DFT results

Compound & Symmetry & Case & Functional & Remark & Substitution energy [eV] \\
\hline
Pd & Fm-3m & W substituting for Pd, 1 in 27 & DFT (r2SCAN) & - & -1.3 \\
Ca4IrO6 & R-3c & Mn substituting for Ir, 1 in 4 & DFT (PBEsol) & - & -3.3 \\
In₂BiSbTe₄ & P2/m, #10 & iodine atom occupying a tellurium lattice site (I_{Te}) (next to 2 Bi, 3 In and 1 Sb), 1 in 16 & SevenNet-l3i5+D3(BJ) (machine-learned potential) & - & -0.3 \\
Nb₂Pd₉Bi & P4/mmm, #123 & tungsten atom occupying a niobium lattice site (W_{Nb}), 1 in 4 & WC & doubtful: it includes the strain energy of another functional's geometry & 1.9 \\
Ta₂W₂Ru & I4/mmm, #139 & manganese atom occupying a ruthenium lattice site (Mn_{Ru}), 1 in 5 & DFT (PBEsol) & - & 0.1 \\
PtSi₂ & Fm3̄m, #225 & aluminum atom occupying a platinum lattice site (Al_{Pt}), 1 in 16 & DFT (PBEsol) & - & 3.0 \\
Sc₅Si₃ & P6₃/mcm, #193 & indium atom occupying a scandium lattice site (In_{Sc}) (8-fold site), 1 in 30 & DFT (PBEsol) & - & 1.5 \\
Sc₄InAlN₆ & P3m1, #156 & oxygen atom occupying a nitrogen lattice site (O_{N}) (site 1 of 6), 1 in 24 & DFT (r2SCAN) & - & -2.8 \\
Heusler Co₂MnGa & - & zinc atom occupying a manganese lattice site (Zn_{Mn}), 1 in 8 & DFT (r2SCAN) & - & 0.7 \\
Li₂GeZrSe₄ & P2/m, #10 & antimony atom occupying a selenium lattice site (Sb_{Se}) (next to 1 Ge, 3 Li and 2 Zr), 1 in 16 & SevenNet-l3i5 (machine-learned potential) & - & 1.8 \\
Pd₁₄ZnAl & P4/mmm, #123 & nickel atom occupying a palladium lattice site (Ni_{Pd}) (site 1 of 5), 1 in 28 & DFT (r2SCAN) & - & 0.5 \\
Hf₃CP & Cmcm, #63 & boron atom occupying a carbon lattice site (B_{C}), 1 in 6 & MS-PBEl & doubtful: it includes the strain energy of another functional's geometry & 1.0 \\
CdO & Fm-3m & Gd substituting for Cd, 1 in 16 & SevenNet-l3i5 (machine-learned potential) & - & -5.3 \\
Hf2ZrTiN4 & P3m1 & S substituting for N (next to 6 Hf), 1 in 16 & DFT (PBEsol) & doubtful & 2.8 \\
CsNbCl₆ (caesium hexachloroniobate(V)) & R3̄m, #166 & tin atom occupying a niobium lattice site (Sn_{Nb}), 1 in 4 & DFT (r2SCAN) & - & 4.2 \\
Ta₃Sn & Pm3̄n, #223 & vanadium atom occupying a tantalum lattice site, 1 in 24 & PET-OMAD-S (machine-learned potential) & - & 0.1 \\